DFT results

compound & symmetry & case & functional & result \\
\hline
Ni14CuIn & Amm2 & - & r2SCAN & formation energy 0.1 eV/atom \\
IrCoSr$_{3}$O$_{6}$ & No. 15 & 193Ir Mössbauer spectrum & r2SCAN & isomeric shift of iridium referred to Ir metal -0.79 mm/s \\
SrTiSi2O7 & C2 & - & r2SCAN & theoretical direct band gap 3.33 eV \\
MoCeO$_{4}$Br & No. 7 & - & r2SCAN+U & B/G 2.26; longitudinal wave velocity 4.56 km s⁻¹; shear sound velocity 2.41 km s⁻¹; mean acoustic wave velocity 2.69 km s⁻¹; Debye temperature θ$_{D}$ 315 K; glass limit of κ$_{lat}$ 0.81 W/m·K \\
LiAc2SbS6 & P21/c & - & r2SCAN & mean Bader charge on lithium atoms 0.90 e; mean Bader charge on actinium atoms 2.13 e; mean Bader charge on antimony atoms 1.76 e; mean Bader charge on sulfur atoms -1.15 e \\
PdCo$_{3}$ & No. 139 & - & r2SCAN & formation energy 0.1 eV/atom \\
CaMn$_{2}$P$_{4}$O$_{14}$ & No. 1 & - & r2SCAN+U & compression modulus 52 GPa \\
RhNiCeAs$_{2}$ & No. 129 & - & r2SCAN & magnetic moment per atom 0.0 Bohr magnetons per atom \\
garnet-type In$_{2}$Ca$_{3}$Ge$_{3}$O$_{12}$ & - & - & r2SCAN+SOC & r2SCAN gap with SOC 3.53 eV \\
NbTmSr$_{2}$O$_{6}$ & No. 44 & - & r2SCAN & average QTAIM atomic volume of Sr 17.6 Å^3; average QTAIM atomic volume of Tm 11.5 Å^3; average QTAIM atomic volume of Nb 8.6 Å^3; average QTAIM atomic volume of O 14.5 Å^3 \\
orthorhombic SmOs$_{2}$B$_{2}$ & Fddd & - & r2SCAN & formation energy -0.5 eV/atom \\
Ta4BS5 & C2/m & - & r2SCAN & σ$_{abs}$/V for a small spherical nanoparticle in water at λ = 400–700 nm 12 μm²/μm³; σ$_{abs}$/V for a small spherical nanoparticle in water at λ = 700–1350 nm 4.1 μm²/μm³ \\
Al$_{3}$Au$_{4}$Cu$_{4}$ & No. 139 & - & r2SCAN & lightness in the CIE L*a*b* color space 86; a* value 5; CIELAB b* 11; CIELAB chroma C* 12 \\
IrNaK$_{2}$O$_{6}$ & No. 225 & - & r2SCAN & formation energy -1.1 eV/atom \\
Ga$_{4}$Ru$_{5}$Ta & No. 123 & - & r2SCAN & mean Bader charge on tantalum atoms 1.41 e; mean Bader charge on ruthenium atoms -0.71 e; mean Bader charge on gallium atoms 0.53 e \\
PuUN$_{2}$ & No. 166 & - & HSE06 & theoretical band gap E$_{g}$ 0.0 eV \\